{"compound": "SiSn", "space_group": "P3m1", "method": "HISS", "computed band gap Eg [eV]": 0.0}
{"compound": "NbSn2S6", "space_group": "R-3", "method": "r²SCAN+D3(BJ)", "formation energy per atom [eV per atom]": -0.8}
{"compound": "GaBrI2", "space_group": "C2/m", "system": "under an applied pressure of 1.5 GPa", "method": "r²SCAN", "computed direct band gap [eV]": 2.775}
{"compound": "ordered Ga0.25Al0.75N", "space_group": "R-3m", "system": "-3% biaxial (0001) strain at constant perpendicular cell length", "method": "HSE06+BSE", "refractive index at 589 nm including excitonic effects": 2.307}